Computed values

We ran SCAN+rVV10 on GaZnPt₆ (Cmmm, no. 65) (remark: doubtful: the cell and its end members may not have kept one structure) and found that its excess enthalpy over a mechanical mixture of I4/mmm Pt₃Zn and I4/mmm Pt₃Ga is -0.864 meV per atom.